DFT results

compound; symmetry; method; remark; maximum zone-center phonon frequency (no LO-TO splitting) [cm-1]
PdPtLiZn; I4/mmm; DFT-PBEsol; without LO-TO splitting; 463
GeSSe; P63mc; DFT (LDA); without LO-TO splitting; 353
Cd3Hg2Se3TeS; Cm; Stillinger-Weber (force field); without LO-TO splitting; 337
UCo2Si2; P4/nmm; DFT-PBEsol; without LO-TO splitting; 430
Cd4OTe3; P3m1; SevenNet-0 (machine-learned potential); without LO-TO splitting; 413
GdCuO2; R-3m; SevenNet-l3i5 (machine-learned potential); without LO-TO splitting; 644
Sc5InGaN7; R3m; PET-OMat-S (machine-learned potential); without LO-TO splitting; 631
Mg2Ni; Fm-3m; DFT (LDA); without LO-TO splitting; 270
Sr2Au2PAs; P-6m2; DFT-PBEsol; without LO-TO splitting; 199
Nb2W4Mo3; P-3m1; SevenNet-0 (machine-learned potential); without LO-TO splitting; 196
Y4P3Bi; Cmmm; PET-OMat-S (machine-learned potential); without LO-TO splitting; 285
NaCaLaBr6; P3; PET-MAD-S 1.6 (machine-learned potential); without LO-TO splitting; 155